{"compound": "Cs2PoO3", "space_group": "P-3", "method": "r2SCAN+rVV10", "conduction-band density-of-states effective mass [m_0]": 1.8, "effective density of states in the conduction band at 300 K [per cm³]": 6.1e+19, "energy distance from the lowest conduction band to the next [eV]": 0.57, "hole effective mass [m_0]": 3.5, "m*_DOS,h [m_0]": 3.6, "VB effective density of states at 300 K [per cm³]": 1.7e+20}
{"compound": "ZnIn3AsSe4", "space_group": "P1", "method": "r2SCAN+rVV10", "conduction-band density-of-states effective mass [m_0]": 0.12, "effective density of states in the conduction band at 300 K [per cm³]": 1.1e+18, "energy distance from the lowest conduction band to the next [eV]": 2.50, "hole effective mass [m_0]": 0.64, "m*_DOS,h [m_0]": 1.2, "VB effective density of states at 300 K [per cm³]": 3.2e+19}
{"compound": "Sr5(AsO4)3F", "space_group": "P63/m", "method": "r2SCAN", "conduction-band density-of-states effective mass [m_0]": 0.47, "effective density of states in the conduction band at 300 K [per cm³]": 8e+18, "energy distance from the lowest conduction band to the next [eV]": 1.49, "hole effective mass [m_0]": 14, "m*_DOS,h [m_0]": 12, "VB effective density of states at 300 K [per cm³]": 1.1e+21}
{"compound": "Li2MnS2", "space_group": "Ibam", "method": "r2SCAN", "conduction-band density-of-states effective mass [m_0]": 5.3, "effective density of states in the conduction band at 300 K [per cm³]": 3.1e+20, "energy separation to the next conduction band of the same spin [eV]": 0.06, "hole effective mass [m_0]": 2.9, "m*_DOS,h [m_0]": 5.5, "VB effective density of states at 300 K [per cm³]": 3.2e+20}
{"compound": "Cs3TbDy2Se6", "space_group": "C2/m", "method": "r2SCAN+rVV10", "conduction-band density-of-states effective mass [m_0]": 1.1, "effective density of states in the conduction band at 300 K [per cm³]": 3.1e+19, "energy distance from the lowest conduction band to the next [eV]": 0.49, "hole effective mass [m_0]": 0.76, "m*_DOS,h [m_0]": 1.5, "VB effective density of states at 300 K [per cm³]": 4.5e+19}
{"compound": "Fr2PdPo2", "space_group": "Immm", "method": "r2SCAN+rVV10", "conduction-band density-of-states effective mass [m_0]": 1.5, "effective density of states in the conduction band at 300 K [per cm³]": 4.4e+19, "energy distance from the lowest conduction band to the next [eV]": 2.21, "hole effective mass [m_0]": 0.59, "m*_DOS,h [m_0]": 1.4, "VB effective density of states at 300 K [per cm³]": 4.1e+19}
{"compound": "AgAlSi2O6", "space_group": "C2/c", "method": "r2SCAN", "conduction-band density-of-states effective mass [m_0]": 0.61, "effective density of states in the conduction band at 300 K [per cm³]": 1.2e+19, "energy distance from the lowest conduction band to the next [eV]": 2.48, "hole effective mass [m_0]": 3.3, "m*_DOS,h [m_0]": 3.1, "VB effective density of states at 300 K [per cm³]": 1.4e+20}
{"compound": "ZnMn2O4", "space_group": "Cm", "method": "r2SCAN+U", "conduction-band density-of-states effective mass [m_0]": 2.5, "effective density of states in the conduction band at 300 K [per cm³]": 9.8e+19, "energy separation to the next conduction band of the same spin [eV]": 0.39, "hole effective mass [m_0]": 2.5, "m*_DOS,h [m_0]": 3.6, "VB effective density of states at 300 K [per cm³]": 1.7e+20}
{"compound": "GaCrF5", "space_group": "Immm", "method": "r2SCAN+U", "conduction-band density-of-states effective mass [m_0]": 1.4, "effective density of states in the conduction band at 300 K [per cm³]": 4.4e+19, "energy separation to the next conduction band of the same spin [eV]": 1.96, "m*_DOS,h [m_0]": 39, "VB effective density of states at 300 K [per cm³]": 6.1e+21, "energy separation to the next valence band of the same spin [eV]": 0.72}
{"compound": "CuSn(PO4)2", "space_group": "P21/m", "method": "r2SCAN", "conduction-band density-of-states effective mass [m_0]": 18, "effective density of states in the conduction band at 300 K [per cm³]": 1.9e+21, "energy separation to the next conduction band of the same spin [eV]": 0.12, "hole effective mass [m_0]": 20, "m*_DOS,h [m_0]": 13, "VB effective density of states at 300 K [per cm³]": 1.2e+21}
{"compound": "C14H13N3O3", "space_group": "Cc", "method": "r2SCAN+rVV10", "conduction-band density-of-states effective mass [m_0]": 7.8, "effective density of states in the conduction band at 300 K [per cm³]": 5.5e+20, "energy distance from the lowest conduction band to the next [eV]": 0.00, "hole effective mass [m_0]": 9.9, "m*_DOS,h [m_0]": 9.0, "VB effective density of states at 300 K [per cm³]": 6.8e+20}
{"compound": "Ca2TaWN5", "space_group": "Cmc21", "method": "r2SCAN", "conduction-band density-of-states effective mass [m_0]": 3.8, "effective density of states in the conduction band at 300 K [per cm³]": 1.9e+20, "energy distance from the lowest conduction band to the next [eV]": 0.00, "hole effective mass [m_0]": 1.7, "m*_DOS,h [m_0]": 3.5, "VB effective density of states at 300 K [per cm³]": 1.7e+20}
{"compound": "C10H12FNO3", "space_group": "P21", "method": "r2SCAN+rVV10", "conduction-band density-of-states effective mass [m_0]": 2.5, "effective density of states in the conduction band at 300 K [per cm³]": 9.7e+19, "energy distance from the lowest conduction band to the next [eV]": 0.61, "hole effective mass [m_0]": 10, "m*_DOS,h [m_0]": 11, "VB effective density of states at 300 K [per cm³]": 9e+20}
{"compound": "Mg2OsH4", "space_group": "Cmcm", "method": "r2SCAN", "conduction-band density-of-states effective mass [m_0]": 1.4, "effective density of states in the conduction band at 300 K [per cm³]": 4.3e+19, "energy distance from the lowest conduction band to the next [eV]": 0.00, "hole effective mass [m_0]": 0.56, "m*_DOS,h [m_0]": 0.70, "VB effective density of states at 300 K [per cm³]": 1.5e+19}
{"compound": "Sm3Tb(PO4)4", "space_group": "Cm", "method": "r2SCAN", "conduction-band density-of-states effective mass [m_0]": 4.8, "effective density of states in the conduction band at 300 K [per cm³]": 2.6e+20, "energy distance from the lowest conduction band to the next [eV]": 0.11, "hole effective mass [m_0]": 3.5, "m*_DOS,h [m_0]": 4.6, "VB effective density of states at 300 K [per cm³]": 2.5e+20}
{"compound": "C14H15N3OS", "space_group": "P21", "method": "r2SCAN+rVV10", "conduction-band density-of-states effective mass [m_0]": 3.2, "effective density of states in the conduction band at 300 K [per cm³]": 1.4e+20, "energy distance from the lowest conduction band to the next [eV]": 0.01, "m*_DOS,h [m_0]": 22, "VB effective density of states at 300 K [per cm³]": 2.6e+21, "valence-band separation E_v1 − E_v2 [eV]": 0.00}
{"compound": "SnS", "space_group": "Fddd", "expt.": "SnS (orthorhombic, Pnma): hole mass = 0.95 m_e (density-of-states)", "method": "r2SCAN+rVV10", "conduction-band density-of-states effective mass [m_0]": 0.96, "effective density of states in the conduction band at 300 K [per cm³]": 2.3e+19, "energy distance from the lowest conduction band to the next [eV]": 0.00, "hole effective mass [m_0]": 0.23, "m*_DOS,h [m_0]": 0.46, "VB effective density of states at 300 K [per cm³]": 7.8e+18}
{"compound": "SrCuO2I", "space_group": "Cmcm", "method": "r2SCAN", "conduction-band density-of-states effective mass [m_0]": 5.8, "effective density of states in the conduction band at 300 K [per cm³]": 3.5e+20, "energy distance from the lowest conduction band to the next [eV]": 0.00, "hole effective mass [m_0]": 0.81, "m*_DOS,h [m_0]": 5.6, "VB effective density of states at 300 K [per cm³]": 3.3e+20}
{"compound": "ferroelectric lithium niobate", "space_group": "R3c", "method": "r2SCAN", "conduction-band density-of-states effective mass [m_0]": 7.9, "effective density of states in the conduction band at 300 K [per cm³]": 5.6e+20, "energy distance from the lowest conduction band to the next [eV]": 0.00, "hole effective mass [m_0]": 3.7, "m*_DOS,h [m_0]": 8.8, "VB effective density of states at 300 K [per cm³]": 6.5e+20}
{"compound": "KCuI2Br6", "space_group": "P-1", "method": "r2SCAN+rVV10", "conduction-band density-of-states effective mass [m_0]": 3.1, "effective density of states in the conduction band at 300 K [per cm³]": 1.4e+20, "energy distance from the lowest conduction band to the next [eV]": 2.15, "hole effective mass [m_0]": 2.6, "m*_DOS,h [m_0]": 5.3, "VB effective density of states at 300 K [per cm³]": 3.1e+20}
{"compound": "Rb4Zr3Te16", "space_group": "C2/c", "method": "r2SCAN+rVV10", "conduction-band density-of-states effective mass [m_0]": 1.9, "effective density of states in the conduction band at 300 K [per cm³]": 6.8e+19, "energy distance from the lowest conduction band to the next [eV]": 0.01, "hole effective mass [m_0]": 1.6, "m*_DOS,h [m_0]": 3.3, "VB effective density of states at 300 K [per cm³]": 1.5e+20}
{"compound": "Fe2AlO2(BO3)", "space_group": "Pbam", "method": "r2SCAN+U", "conduction-band density-of-states effective mass [m_0]": 0.83, "effective density of states in the conduction band at 300 K [per cm³]": 1.9e+19, "energy separation to the next conduction band of the same spin [eV]": 0.00, "E_CBM(opposite spin) − E_CBM [eV]": 0.21, "hole effective mass [m_0]": 4.7, "m*_DOS,h [m_0]": 6.7}
{"compound": "Sb2Se2S", "space_group": "R3m", "method": "r2SCAN+rVV10", "conduction-band density-of-states effective mass [m_0]": 0.30, "effective density of states in the conduction band at 300 K [per cm³]": 4.2e+18, "energy distance from the lowest conduction band to the next [eV]": 0.69, "hole effective mass [m_0]": 0.53, "m*_DOS,h [m_0]": 0.78, "VB effective density of states at 300 K [per cm³]": 1.7e+19}
{"compound": "CaPuTiO6", "space_group": "P-31c", "method": "r2SCAN", "conduction-band density-of-states effective mass [m_0]": 11, "effective density of states in the conduction band at 300 K [per cm³]": 8.7e+20, "energy separation to the next conduction band of the same spin [eV]": 0.00, "E_CBM(opposite spin) − E_CBM [eV]": 0.62, "hole effective mass [m_0]": 17, "m*_DOS,h [m_0]": 13}